First-principles data

- RbNaZn2P2 [P-3m1]: DFT-r2SCAN calculated change in the smallest direct energy gap per unit volumetric strain -4.17 eV, bulk modulus (K) 36.8 GPa
- C20H28N4NiO14 [P-1]: r²SCAN+rVV10 calculated change in the smallest direct energy gap per unit volumetric strain 3.69 eV, bulk modulus (K) 20.6 GPa